First-principles data

* MnBi2Se4 (R-3m): MACE-MPA-0 (machine-learned potential) (remark: doubtful: it includes the strain energy of another functional's geometry) ΔHf -0.40 eV per atom
* MgCd2HgTe4 (Cm): PBE+D3(BJ) (remark: doubtful: it includes the strain energy of another functional's geometry) ΔHf -0.40 eV per atom